First-principles data

formula & symmetry & functional & remark & energy of formation [eV per atom] \\
\hline
CsRbBi$_{2}$F$_{8}$ & C2 & PBEsol+D3(BJ) & doubtful: it includes the strain energy of another functional's geometry & -2.59 \\